Computed values

Within ωB97X-D3(BJ), gaseous ZrCl3(hmds) (name: (bis(trimethylsilyl)amido)trichlorozirconium) is found to have a zero-point vibrational energy of 6.400 eV.